| Formula | Space group | System | Functional | Remark | Result |
|---|---|---|---|---|---|
| NbAl | C2/m | - | SCAN+rVV10 | - | density of states within about 0.4 eV of the Fermi level 0.447 states/eV per atom |
| TiNbC | I41md, No. 109 | - | r2SCAN | - | density of states within about 0.4 eV of the Fermi level 0.631 states/eV per atom |
| ordered Ta0.5Nb1.5Ni | Amm2, No. 38 | - | PBEsol | - | density of states within about 0.4 eV of the Fermi level 0.850 states/eV per atom; shear modulus (Hill average) 67.23 GPa; Young's modulus (Hill average) 181.7 GPa; highest zone-centre vibration of the computed cell 256.0 cm⁻¹; energy of mixing from Ta2Ni and Nb2Ni in the Fmmm structure -0.899 meV/atom; Poisson's ratio (Hill average) 0.351 |
| ScSe2 | C2/m, No. 12 | - | HSE03 | - | density of states within about 0.4 eV of the Fermi level 0.248 states/eV per atom |
| Pt2Co4AlGa5 | I4/mmm | - | optB86b-vdW | - | density of states within about 0.4 eV of the Fermi level 0.412 states/eV per atom |
| ordered NbAs0.125P0.875 | Cmm2, No. 35 | (010) biaxial strain, ε = -0.8% | PBEsol | - | density of states within about 0.4 eV of the Fermi level 0.246 states/eV per atom; energy relative to the unstrained cell 2.100 meV/atom; mean in-plane stress, positive in tension -2.626 GPa |
| W2GeP | Cmm2, No. 35 | - | r2SCAN | - | density of states within about 0.4 eV of the Fermi level 0.333 states/eV per atom |
| A15 V3Au | Pm-3n, No. 223 | - | HSE06 | - | density of states within about 0.4 eV of the Fermi level 0.750 states/eV per atom |
| Hf2TaWSi2 | P-4m2 | - | r²SCAN-L | - | density of states within about 0.4 eV of the Fermi level 0.397 states/eV per atom |
| ordered MnAlSi0.5Ge0.5 | Imma, No. 74 | - | HSE06 | - | density of states within about 0.4 eV of the Fermi level 0.300 states/eV per atom; spin polarisation near the Fermi level -28.97 %; largest spin moment on one atom 3.714 μB |
| ordered TlOCl0.5I0.5 | Pmm2, No. 25 | - | vdW-DF2 | - | density of states within about 0.4 eV of the Fermi level 0.234 states/eV per atom |
| Pd6Cu2AgZn3 | P-1, No. 2 | - | LDA | - | density of states within about 0.4 eV of the Fermi level 0.453 states/eV per atom |
| ordered ZrMo0.5W0.5Ge2Si2 | C222, No. 21 | - | LAK | - | density of states within about 0.4 eV of the Fermi level 0.203 states/eV per atom |
| ZrTi2Nb6 | Fmmm, No. 69 | - | HSE06 | - | density of states within about 0.4 eV of the Fermi level 1.201 states/eV per atom; highest zone-centre vibration of the computed cell 192.1 cm⁻¹; energy of mixing from TiNb2 and ZrNb2 in the I4/mmm structure 14.68 meV/atom |
| ZrCuGa | P-6m2, No. 187 | - | r2SCAN | - | density of states within about 0.4 eV of the Fermi level 0.400 states/eV per atom; Drude plasma energy (mean over directions) 2.513 eV; Drude plasma energy (in the basal plane) 2.796 eV; Drude plasma energy (along c) 1.817 eV; resistivity times mean free path, ρλ (mean over directions) 34.96 10⁻¹⁶ Ω m²; resistivity times mean free path, ρλ (in the basal plane) 29.60 10⁻¹⁶ Ω m² |
| Ca2Pt2Ga | C2/m, No. 12 | - | PBEsol | - | density of states within about 0.4 eV of the Fermi level 0.430 states/eV per atom; highest zone-centre vibration of the computed cell 238.3 cm⁻¹ |
| B7AlN4P4 | P3m1, No. 156 | - | vdW-DF3-opt2 | - | density of states within about 0.4 eV of the Fermi level 0.028 states/eV per atom |
| Rh2FeGa | P4/mmm | - | r2SCAN | - | density of states within about 0.4 eV of the Fermi level 0.526 states/eV per atom; spin polarisation near the Fermi level -50.84 %; highest zone-centre vibration of the computed cell 271.5 cm⁻¹; largest spin moment on one atom 3.374 μB |
| Hf6Mn3Ni2Ir | Immm, No. 71 | - | r2SCAN | - | density of states within about 0.4 eV of the Fermi level 0.639 states/eV per atom; highest zone-centre vibration of the computed cell 229.1 cm⁻¹; energy of mixing from Hf2MnIr and Hf2MnNi in the Fm-3m structure 9.313 meV/atom |
| Zr2As | P4/nmm, No. 129 | - | LDA | - | density of states within about 0.4 eV of the Fermi level 0.618 states/eV per atom |
| Y3In2Ag | P-3m1, No. 164 | - | PBEsol | - | density of states within about 0.4 eV of the Fermi level 0.809 states/eV per atom; shear modulus (Hill average) 24.04 GPa; Young's modulus (Hill average) 64.52 GPa; highest zone-centre vibration of the computed cell 167.7 cm⁻¹; energy of mixing from YAg and YIn in the Pm-3m structure 7.147 meV/atom; Poisson's ratio (Hill average) 0.342 |
| LaMn2AlGaC | P4mm, No. 99 | - | PBEsol+SOC | - | density of states within about 0.4 eV of the Fermi level 0.748 states/eV per atom; largest spin moment on one atom 1.201 μB; largest orbital moment on one atom, in size 0.015 μB |
| TiN | Cmcm | on the lattice of MoN | HSE12 | - | density of states within about 0.4 eV of the Fermi level 0.393 states/eV per atom |
| ordered Cd0.75Hg0.25SbAs | R3m, No. 160 | - | r2SCAN | - | density of states within about 0.4 eV of the Fermi level 0.371 states/eV per atom; highest zone-centre vibration of the computed cell 173.9 cm⁻¹ |
| MgAgAl | Imma, No. 74 | - | r2SCAN | - | density of states within about 0.4 eV of the Fermi level 0.243 states/eV per atom; highest zone-centre vibration of the computed cell 409.2 cm⁻¹ |
| C14 Be2Mo | P63/mmc | - | PBEsol+SOC | - | density of states within about 0.4 eV of the Fermi level 0.303 states/eV per atom |
| V3Mn6Zn2Cd | Cmmm, No. 65 | - | r²SCAN+rVV10 | doubtful | density of states within about 0.4 eV of the Fermi level 0.438 states/eV per atom; spin polarisation near the Fermi level 0.79 %; largest spin moment on one atom 3.629 μB |
| Ta2Nb3HfC6 | P3m1, No. 156 | - | optB88-vdW | - | density of states within about 0.4 eV of the Fermi level 0.327 states/eV per atom |
| W2Mo4Co3Ru | Amm2, No. 38 | - | r²SCAN+rVV10 | - | density of states within about 0.4 eV of the Fermi level 0.762 states/eV per atom; spin polarisation near the Fermi level -38.76 %; largest spin moment on one atom 1.635 μB |
| A15 Mo3Pt | - | - | HSE06 | - | density of states within about 0.4 eV of the Fermi level 0.743 states/eV per atom |
| MoRh2Pt | Cmmm, No. 65 | - | PBEsol | - | density of states within about 0.4 eV of the Fermi level 1.181 states/eV per atom; highest zone-centre vibration of the computed cell 210.1 cm⁻¹ |
| Fe2InB2 | Cmmm | - | LAK | - | density of states within about 0.4 eV of the Fermi level 0.394 states/eV per atom; largest spin moment on one atom 1.949 μB |